Calculated properties

We ran mBEEF on Mo3Al8 [C2/m] and found that its density of states within about 0.4 eV of the Fermi energy is 0.159 states/eV per atom. We ran DFT-PBEsol on the (101) surface of Hf3RhCo2 [P4/mmm] (11.9 Å film) and found that its magnetic moment is 0.07 μB per atom. When an InMgSc3(1 1 0) slab [Cmcm, orthorhombic] (9.1 Å thick film) is calculated with BEEF-vdW (remark: doubtful: it includes the strain energy of another functional's geometry), the surface energy γ is 1.32 J m-2. We ran DFT (LDA) on an Ir2Si(0 0 1) slab [Pnma, orthorhombic] (3.8 Å thick film) (remark: doubtful: it includes the strain energy of another functional's geometry) and found that its surface energy γ is 2.67 J m-2. We ran HSE12s on a sheet of KSnFBr2 [P21/m] (1 layer) and found that its calculated bandgap is 3.97 eV. When HfN3Zn3Zr17 [P1, triclinic] is calculated with r2SCAN+SOC, the density of states within about 0.4 eV of the Fermi energy is 0.765 states/eV per atom. We ran HSE12s on a free-standing 2D crystal of Hf2S6Sn [P-31m, trigonal] (thickness of 2 layers) and found that its CBM depth below vacuum is 5.70 eV. We ran r2SCAN+rVV10 on a neutral S vacancy (site 2 of 2) in CsScS2 [R3m] (28-atom cell) (remark: doubtful: the moment doesn't fit the electron count, so bands are partly filled on this k-mesh) and found that its calculated maximum bandgap in the neighbourhood of the Fermi energy is 1.885 eV and its calculated energy gap between occupied and unoccupied states is 0.000 eV. When As_Sn in Ca6FNSn2 [I4/mmm, tetragonal] (1-in-6 replacement) is calculated with ωB97X (remark: doubtful), the net μ_spin per cell is 0.000 Bohr magnetons and the largest single-site spin moment (m_max) is 0.000 Bohr magnetons. When a free-standing 2D crystal of Br6Li2Ru [P-31m, trigonal] (thickness 1 layer) is calculated with HSE06+D3(BJ), the magnetic moment is 0.22 μB per atom. When Cd2Hg6S3SeTe4 [Pm, monoclinic] is calculated with TM, the calculated bandgap is 0.00 eV. When a neutral Sn vacancy in a sheet of Sn3S4Se2 (36-atom cell) is calculated with hybrid DFT (HSE06), the calculated maximum bandgap in the neighbourhood of the Fermi energy is 1.586 eV and the calculated energy gap between occupied and unoccupied states is 1.586 eV. When neutral Au_Ti in AuMoTi2 [Fm-3m, cubic] (32-atom simulation cell) is calculated with hybrid DFT (HSE06), the density of states within about 0.4 eV of the Fermi energy is 0.595 states/eV per atom. When Pb_Mn in Al4Mn3O12Y [Im-3, cubic] (1-in-6 replacement) is calculated with PBEsol+SOC (remark: not the ground state; doubtful), the net μ_spin per cell is 18.99 Bohr magnetons. When a Ca2MgRh3(10-10) slab [P63/mmc, hexagonal] (4.7 Å thick film) is calculated with DFT (r2SCAN), the density of states within about 0.2 eV of the Fermi energy is 0.946 states/eV per atom. When an α-Ga2O3(11-20) slab (7.5 Å thick film) is calculated with hybrid DFT (HSE06), the ionization potential (IP) is 8.17 eV.